one Cl atom replacing one O atom in amorphous In-Zn oxide (In:Zn atomic ratio 5:1) (mean over sites) was studied in DD-PBE0 (remark: a learned potential made the glass; not checked against measurements; the sites that gave a value needn't be typical; some of the neutral vacancies are shallow in r2SCAN, and may ionise in a larger cell), where its Fermi level, counted upwards from the conduction band minimum, at which the ion takes two electrons and parts into a neutral O vacancy and a distant ion (charge +1) equals 0.92 eV.

Within HSE06, chlorine substituting for oxygen in amorphous InGaZnO4 generated with a cooling rate of 3 K/ps (at an O site originally bonded to Ga at 1.88 Å, Zn at 2.02 Å, Zn at 2.10 Å, In at 2.29 Å) (remark: a learned potential made the glass; not checked against measurements; one site in one model; includes a lasting rearrangement of the glass) is found to have a Fermi level, counted upwards from the conduction band minimum, at which the ion takes two electrons and parts into a neutral O vacancy and a distant ion (charge +1) of 0.63 eV.

Within r2SCAN, the fluorine-on-oxygen substitutional defect in amorphous indium-gallium-zinc oxide (In:Ga:Zn molar ratio of 1:1:4) (at an O site originally bonded to Ga at 1.82 Å, Zn at 1.90 Å, Zn at 1.94 Å) (remark: a learned potential made the glass; not checked against measurements; one site in one model) is found to have a Fermi level, counted upwards from the conduction band minimum, at which the ion takes two electrons and parts into a neutral O vacancy and a distant ion (charge +1) of 0.77 eV.

Within HSE06 (relaxed in HSE06), the fluorine-on-oxygen substitutional defect in amorphous indium-gallium-zinc oxide (In:Ga:Zn molar ratio of 2:1:2) (at an O site originally bonded to Ga at 1.90 Å, Zn at 2.05 Å, Zn at 2.05 Å, Zn at 2.05 Å) (remark: a learned potential made the glass; not checked against measurements; one site in one model) is found to have a Fermi level, counted upwards from the conduction band minimum, at which the ion takes two electrons and parts into a neutral O vacancy and a distant ion (charge +1) of 0.88 eV.

the fluorine-on-oxygen substitutional defect in amorphous indium-gallium-zinc oxide (In:Ga:Zn molar ratio of 3:2:1) (at an O site originally bonded to Ga at 1.88 Å, Zn at 1.98 Å, In at 2.36 Å, In at 2.58 Å) was studied in HISS (remark: a learned potential made the glass; not checked against measurements; one site in one model), where its Fermi level, counted upwards from the conduction band minimum, at which the ion takes two electrons and parts into a neutral O vacancy and a distant ion (charge +1) equals 0.63 eV.